compound & symmetry & functional & incompressibility [GPa] \\
\hline
K2GeSnBi2 & P3m1 & PET-MAD-S 1.6 (machine-learned potential) & 22 \\
AgCaSi$_{3}$ & I4mm & PET-MAD-S 1.6 (machine-learned potential) & 79 \\
K$_{2}$Cs$_{2}$RbF$_{5}$ & C2/m & PET-MAD-S 1.6 (machine-learned potential) & 28 \\
Lu$_{3}$S$_{2}$ & R-3m & PET-OMat-S (machine-learned potential) & 79 \\
NbTiC & R3m & PBEsol & 184 \\
Ca3Se2Te & P-3m1 & PET-OMAD-S (machine-learned potential) & 45 \\
Cu$_{2}$PtIr & P4mm & PBEsol & 235 \\
GaIn2As2Sb & I-4m2 & PBEsol & 53 \\
In$_{2}$AgPSe$_{2}$ & I-4m2 & LDA & 65 \\
Cu2HgSiSTeSe2 & Cm & PET-OMat-S (machine-learned potential) & 57 \\
ordered Ba$_{0.25}$Ca$_{0.75}$O & P6$_{3}$/mmc & PET-OMat-S+D3(BJ) (machine-learned potential) & 92 \\
ScGe$_{2}$BiSe$_{5}$ & P3m1 & rVV10 & 33 \\
La4Ru4Si3Ge & I4mm & PBEsol & 79 \\
InSiO$_{3}$ & P-31m & PBE0-1/3 & 140 \\
La2ZnIn & Pmm2 & PET-MAD-S 1.6 (machine-learned potential) & 40 \\
SnHg2Se2Te & Imm2 & PBEsol & 24 \\